First-principles data

Crystal, System, Method, Remark, Result
bare wurtzite ZnO(10-10) surface, "surface Zn atom (bonded to 3 O, and to I of the adsorbate; level with the adsorbate-free surface's top heavy atom) beside reacted SiH2I2 (split into H2ISi (on O and Zn) and I (on Zn)), coverage 0.75 per nm²", HSE06 ΔSCF on r²SCAN+rVV10 geometries, "its lab check passed, but had no case like this; other products may be lower", core-level Zn 2p3/2 binding-energy shift (relative to the substrate's own line) 0.33 eV
clean InAs(110) surface, "Zn atom (in C2H5Zn; bonded to C, and to As of the surface) of the adsorbed product of the step ZnEt2 → ZnEt* + Et*, coverage 0.64 per nm²", PBEsol ΔSCF on r²SCAN+rVV10 geometries, not checked against measurements; the product may have lower forms, core-level Zn 2p3/2 binding-energy shift (relative to Zn bonded to 2 C in gaseous ZnEt2) -1.26 eV